PtAlSi [F4̄3m], (110) slab by PBEsol -> surface energy 1.6 J m-2
barium platinate (BaPtO₃) [P6₃/mmc], (101̄0) slab by r2SCAN -> surface energy 0.8 J m-2
ScHf₂Ge₃ [Pnma], (120) slab by r2SCAN -> surface energy 1.2 J m-2
Mg₃CTe [Pm3̄m], (210) slab by r²SCAN+rVV10 -> surface energy 1.1 J m-2